crystal	space group	functional	result
LaPd$_4$Al	Cmmm	r²SCAN	resistivity × MFP, worst axis 28.5 ×10⁻¹⁶ Ω m²
BaPtAuSn$_2$	P4/nmm	r²SCAN	average QTAIM atomic volume of Ba 26.0 Å³; average QTAIM atomic volume of Pt 28.1 Å³; average QTAIM atomic volume of Au 26.5 Å³; average QTAIM atomic volume of Sn 22.6 Å³